DFT results

r2SCAN+rVV10 with HSE06 band edges gives Rh(111) deposited on anatase-type TiO2(101) an electron barrier height of 0.42 eV. As measured, Rh on TiO2 (rutile) has a Schottky barrier for electrons of 0 eV (n-type, in hydrogen atmosphere).